Computed values

wurtzite GaN in P63mc, Be–F defect pair (Be(Ga)–F(i)), charge -1, spin 1/2, about Cs symmetry, nucleus: Ga with 4 N at 1.96 to 1.97 Å, 2.46 Å from the atom with the most spin by DD-PBE0 on HSE06 geometries (remark: the isotropic part lacks core polarization) -> isotropic ⁶⁹Ga hyperfine coupling a -75.6 MHz, axial ⁶⁹Ga hyperfine coupling b (A∥ = a + 2b) 2.91 MHz
beta-Ga2O3 in C2/m, K on Ga's site, charge -1, spin 1/2, on the Ga site with 6 O at a mean 2.00 Å, about C1 symmetry, nucleus: Ga with 6 O at 1.95 to 2.08 Å, 2.08 Å from the atom with the most spin by HSE06 hybrid DFT (remark: this charge is never the stable one; the isotropic part lacks core polarization) -> isotropic ⁶⁹Ga hyperfine coupling a -33.1 MHz, axial ⁶⁹Ga hyperfine coupling b (A∥ = a + 2b) -0.38 MHz